* BaSiTe3 (space group P-1, No. 2), (100) face, film 22.6 angstroms in thickness: DFT (r2SCAN) surface energy σ 0.12 J/m2
* La2Te3MoO12 (space group Pnma, No. 62), substitutional antimony impurity at the tellurium site (6-fold site), on 1 of 12 sublattice sites: PBEsol+SOC (remark: doubtful: differences from other cells or methods may come from unequal k-meshes, smearings or other settings) largest local magnetic moment (spin contribution) 0.238 μ_B
* Ta2Co2AlSb (space group I-42d), (110) surface, 6.1 Å film: optPBE-vdW (remark: doubtful: it includes the strain energy of another functional's geometry) surface energy σ 2.34 J/m2
* wolframite-type InVO4 (space group P2/c, No. 13), substitutional hafnium impurity at the indium site, on 1 of 4 sublattice sites: HSEsol calculated energy separation between the highest filled and lowest empty states 1.530 eV, net spin magnetization integrated over the cell 1 μ_B, largest local magnetic moment (spin contribution) 0.822 μ_B
* TaNbV10 (space group C2/m): MVS DOS within ~0.4 eV of EF 1.472 states/eV per atom
* ZrPt6Zn5 (space group Cmmm): hybrid DFT (HSE06) (remark: doubtful: it includes the strain energy of another functional's geometry) formation energy from the elements -0.82 eV per atom
* Cd2HgTe3, (010)-cut slab, ≈14-Å-thick layer, film plane {110} in the underlying cubic frame, outermost Te exchanged for Se: HISS calculated direct band gap 1.717 eV
* HfRhP (space group P31m): r2SCAN+SOC DOS within ~0.4 eV of EF 0.429 states/eV per atom
* Heusler FeCo2Ge (space group Fm-3m, No. 225), substitutional chromium impurity at the cobalt site, on 1 of 16 sublattice sites: DFT (r2SCAN) (remark: doubtful) a-axis length 5.711 angstrom, mean dopant-site bond length (CN = 8) 2.485 angstrom, volumetric strain based on volume per atom 0.397 %
* Sr2PtI (space group P21/m, No. 11), (100) face, film 12.3 angstroms in thickness: hybrid DFT (HSE06) calculated band gap 0.00 eV
* InGa2Te4 (space group I-42m, No. 121): DFT (r2SCAN) a-axis length 6.377 angstrom, c-axis length 11.73 angstrom, ρ 5.324 g/cm3, mean nearest-neighbor separation 2.731 angstrom, minimum nearest-neighbour distance 2.715 angstrom
* BaAuO2 (space group C2/m, No. 12): DFT (PBEsol) atomic volume 17.6 A^3/atom
* Ba2SrZn (space group P4/mmm, No. 123), neutral zinc interstitial, 32-atom host supercell, chemical potentials taken from the elemental phases: DFT (PBEsol) ΔEf 0.03 eV
* Sr2Ag4GaSn3 (space group C222, No. 21), substitutional sodium impurity at the strontium site, on 1 of 6 sublattice sites: hybrid DFT (HSE06) substitutional energy 1.76 eV
* Y3Fe4Si4 (space group I-42m, No. 121), substitutional scandium impurity at the yttrium site, on 1 of 9 sublattice sites: DFT (r2SCAN) DOS within ~0.4 eV of EF 0.808 states/eV per atom
* Fr2PtH4 (space group I4/mmm, No. 139), neutral missing hydrogen atom, calculated in a cell of 28 atoms: DFT (r2SCAN) average displacement of first-nearest-neighbor atoms away from the defect site 0.039 angstrom, greatest distance moved by any host atom 0.039 angstrom